First-principles data

Compound; Case; Functional; Remark; Result
wurtzite Al0.75Sc0.25N with Lu on 12.5% of the cation sites; stress-free, one quasi-random Al30Sc12Lu6N48 cell, lowest unconstrained path found for polarization reversal in 48 formula units; r²SCAN+rVV10; not checked against measurements; ferroelectric switching barrier 60.0 meV per formula unit
polar orthorhombic (Pca21) Hf0.5Zr0.5O2 with Y on 6.25% of the cation sites and compensating vacancies on 1.56% of the O sites; (111) film at -2% biaxial strain, one quasi-random Hf15Zr15Y2O63 cell, uniform polarization reversal with oxygen crossing the cation planes, through Pbcm; LDA; not checked against measurements; "ferroelectric switching barrier 133.3 meV per formula unit; energy offset of the reversed-polarization state from the starting state, without dopant migration 9.3 meV per formula unit; ½ΔP on switching, c-axis component 65.5 μC cm⁻²"